Simulation summary

| Crystal | Space group | Case | Functional | Remark | Ionization potential (IP) [eV] |
|---|---|---|---|---|---|
| MnNiCa$_{3}$O$_{6}$(02-21) | R-3c | terminated by O (out of CaNiO$_{2}$) over O and Ca, from the bulk band edges | r²SCAN+U | - | 5.47 |
| Bi$_{2}$CaBa$_{3}$O$_{9}$(0001) | P-3m1 | terminated by half a layer of Ca over Ba, from the bulk band edges | HSE06 hybrid DFT | - | 4.35 |
| PrP3O9 | C2221 | (110) surface, ending in PrO over 2 O, from the bulk band edges | r2SCAN meta-GGA | 4f levels left out | 6.90 |
| InZn$_{2}$SbO$_{6}$(11-20) | R3 | terminated by O over 2 O, from the bulk band edges | HSE06 hybrid DFT | - | 8.42 |